Simulation summary

An O atom (bonded to C and Al; accepting an H bond from O) of intact adsorbed AlMe2(OiPr) on (0001) surface of α-quartz (SiO2) with 9.7 geminal silanol groups per nm² (surface coverage 0.70 nm⁻²) was studied in HSE06 ΔSCF on r2SCAN+rVV10 geometries (remark: its lab check passed, but had no case like this), where its BE(O 1s) relative to E_vac of the surface prior to adsorption (single-line experimental calibration) equals 536.51 eV and its binding energy offset of the oxygen 1s photoemission peak from the substrate's own peak equals -1.47 eV.